Formula	Symmetry	Case	Method	Remark	Result
monoclinic Y3CoTe (yttrium cobalt telluride)	P2_1/m	(010) surface plane, t_film = 11.6 Å	GGA-PBEsol	-	density of states within about 0.2 eV of the Fermi energy 0.927 states/eV per atom
WMoSn	I4/mmm	neutral W vacancy, 30-atom cell, from the pure elements	r²SCAN+SOC	doubtful: it includes the strain energy of another functional's geometry	defect formation energy 3.7 eV
trigonal Ti2CoNi2Si4 (titanium cobalt nickel silicide)	P-3m1	neutral Si-on-Ni antisite (Si_Ni), 36-atom supercell	r²SCAN	-	average nearest-neighbor outward relaxation at the defect site 0.124 Å; maximum atomic displacement in the host lattice 0.281 Å
trigonal intermetallic Co2NiCu3	P3m1	(11-20) surface plane, t_film = 4.9 Å	HSE06	-	electron work function 4.3 eV
orthorhombic intermetallic AlPt13Pd2	Amm2	middle one of the dopant pairs	HSE06	-	density of states within about 0.4 eV of the Fermi energy 0.930 states/eV per atom
MnAsS4	-	neutral Mn vacancy in a sheet, 36-atom cell	r²SCAN	-	electron work function 6.1 eV
tetragonal BiSbU	P4/nmm	neutral vacancy on the Bi sublattice (V_Bi), 24-atom supercell, elemental reference states	GGA-PBEsol	-	defect formation energy 1.2 eV
tetragonal intermetallic Mn3FeNi2	P4/mmm	-	GGA-PBEsol	-	net magnetic moment μ 2.0 μB per atom